DFT results

With DFT-PBE, we obtain for neutral interstitial Rb in RbAuIBr2 (P-1) (30-atom host supercell, chemical potentials taken from the elemental phases) (remark: doubtful: it includes the strain energy of another functional's geometry) a formation energy of -1.81 eV.

With DFT-PBEsol, we obtain for a neutral Zn vacancy (site 1 of 2) in BeZn3O4 (I-42m) (32-atom cell, from the pure elements) a formation energy of 4.98 eV.

Calculations on a neutral Se antisite on the S site (site 4 of 4) in TiMoS2Se2 (P3m1) (36-atom host supercell, chemical potentials taken from the elemental phases) with DFT (LDA) (remark: doubtful: it includes the strain energy of another functional's geometry) yield a formation energy of 0.61 eV.

Calculations on a neutral Sb vacancy (site 5 of 5) in BiSb5Te9 (P1) (30-atom cell, from the pure elements) with DFT (LDA) (remark: doubtful: it includes the strain energy of another functional's geometry) yield a formation energy of 2.03 eV.

With DFT-PBEsol, we obtain for a neutral vacant S site in Hf2S (P63/mmc) (supercell size: 24 atoms, chemical potential limit: Hf-rich) a formation energy of 1.05 eV.

With GFN1-xTB (tight binding), we obtain for the neutral vacancy in body-centered cubic Nb (32-atom host supercell, chemical potentials taken from the elemental phases) a formation energy of 0.59 eV. Experiment gives Nb (bcc, Im-3m) a vacancy formation energy of 2.5 eV.

Calculations on neutral interstitial Pt in PtNi3Ge2Si2 (Pm) (32-atom host supercell, chemical potentials taken from the elemental phases) with DFT-PBE yield a formation energy of 0.40 eV.

With DFT-PBE, we obtain for a neutral vacant Ti site in a sheet of HfTiS4 (36-atom host supercell, chemical potentials taken from the elemental phases) a formation energy of 7.79 eV.

With DFT-r2SCAN, we obtain for a neutral vacant Mo site (site 1 of 2) in MoAs (P63/mmc) (supercell size: 32 atoms, chemical potential limit: Mo-rich) a formation energy of 1.27 eV.

Calculations on a neutral vacant N site (site 6 of 6) in In2AlN3 (P3m1) (48-atom host supercell, chemical potentials taken from the elemental phases) with DFT-PBE yield a formation energy of 3.00 eV.

With DFT-PBEsol, we obtain for a neutral vacant Nb site in L12 NbCo3 (supercell size: 32 atoms, chemical potential limit: Co-rich) a formation energy of 3.48 eV.

Calculations on a neutral vacant Hg site in Li4Na2HgPb (P4/mmm) (32-atom host supercell, chemical potentials taken from the elemental phases) with DFT-r2SCAN yield a formation energy of 1.29 eV.